According to r2SCAN0, TiGeSi2N4O2 [P1, no. 1] (remark: doubtful: it includes the strain energy of another functional's geometry) has a mixing enthalpy with respect to Cc GeSiN2O and Cc TiSiN2O of 10.15 meV atom⁻¹.